Computed values

transition-state theory on ωB97M-V//r2SCAN+rVV10 gives the reaction WF6 → WF5* + F* (opening one of the surface's Si-O bonds) on amorphous SiO₂ with 4.1×10¹⁴ OH/cm² (1.45 nm² surface unit cell, gas-phase pressure of 10 Pa) (remark: r2SCAN+rVV10 missed its lab check on sticking probabilities; one patch of a glass that a learned potential made; the product can fall back, so it assumes a further step that takes 1 s; the slab has a lower form; with estimated vibrations) a log10 of the net rate per site in s⁻¹ at 150 °C, for this reaction in the absence of competing ones of -5.1, a log10 of the net rate per site in s⁻¹ at 250 °C, for this reaction in the absence of competing ones of -4.6, a log10 of the net rate per site in s⁻¹ at 350 °C, for this reaction in the absence of competing ones of -5.8 and a log10 of the net rate per site in s⁻¹ at 450 °C, for this reaction in the absence of competing ones of -7.0.
transition-state theory on HSE06-D3(BJ)//r2SCAN+rVV10 predicts that the reaction Ru(tmm)(CO)3 → Ru(tmm)(CO)2* + CO (Ru(tmm)(CO)3 = tricarbonyl(trimethylenemethane)ruthenium) at a full inhibitor layer of 1,2,4-triazole (bound by triazole + NH2* → C2H2N3* + NH3; 3.4 per nm²), less one molecule per cell, on amorphous Si₃N₄ with 4.3×10¹⁴ cm⁻² NH₂ and 4.3×10¹⁴ cm⁻² NH (1.16 nm² surface unit cell, gas-phase pressure of 10 Pa) (remark: not checked against measurements; its edge-sharing tetrahedra may be unusually reactive; one patch of a glass that a learned potential made; the slab has a lower form; with estimated vibrations) has a log10 of the net rate per site in s⁻¹ at 150 °C, for this reaction in the absence of competing ones of -15.4, a log10 of the net rate per site in s⁻¹ at 250 °C, for this reaction in the absence of competing ones of -12.5 and a log10 of the net rate per site in s⁻¹ at 350 °C, for this reaction in the absence of competing ones of -10.5.
transition-state theory on ωB97M-V//r2SCAN+rVV10 predicts that the reaction OH* + pyrrole → NC4H4* + H2O on amorphous HfO₂ with 6.7×10¹⁴ OH/cm² (1.19 nm² surface unit cell, gas-phase pressure of 10 Pa) (remark: r2SCAN+rVV10 missed its lab check on sticking probabilities; an approximate top, which may be no true saddle; one patch of a glass that a learned potential made) has a log10 of the net rate per site in s⁻¹ at 150 °C, for this reaction in the absence of competing ones of -2.9, a log10 of the net rate per site in s⁻¹ at 250 °C, for this reaction in the absence of competing ones of -1.6, a log10 of the net rate per site in s⁻¹ at 350 °C, for this reaction in the absence of competing ones of -0.7 and a log10 of the net rate per site in s⁻¹ at 450 °C, for this reaction in the absence of competing ones of -0.1.